Simulation summary

When SiC (P3m1) is calculated with DFT (PBEsol), the E − E(P63mc) is 1.01 meV atom⁻¹.